ZnSn2Sb2 (F222)
functional: r2SCAN+rVV10
total magnetic moment per atom: 0.00 μ_B/atom

AgSbTe (No. 156)
functional: r2SCAN+rVV10
total magnetic moment per atom: 0.00 μ_B/atom

Cr2VO5 (P21/c)
functional: r2SCAN+U
total magnetic moment per atom: 0.00 μ_B/atom

InScSe₃ (No. 166)
functional: r2SCAN+rVV10
total magnetic moment per atom: 0.00 μ_B/atom